We ran HSE06 on AlHf5Pb2 (space group I4/mcm) (remark: doubtful: it includes the strain energy of another functional's geometry) and found that its E_form is -0.26 eV/atom.

We ran PBEsol on AuCu5Sn6 (space group P-3m1) and found that its E_form is -0.10 eV/atom.